First-principles data

* BiRuO3 (R3c): r²SCAN (remark: doubtful) D(E) averaged from about 0.4 eV below to about 0.4 eV above E_F 0.586 states/eV per atom
* HfZr3C2N2 (Cmmm), 1 + 1 superlattice: LDA D(E) averaged from about 0.4 eV below to about 0.4 eV above E_F 0.256 states/eV per atom
* Ta6BSi2 (P-62m): LDA D(E) averaged from about 0.4 eV below to about 0.4 eV above E_F 0.848 states/eV per atom
* MoWGe2Si2 (Amm2), 1 + 1 superlattice: GGA-PBE D(E) averaged from about 0.4 eV below to about 0.4 eV above E_F 0.180 states/eV per atom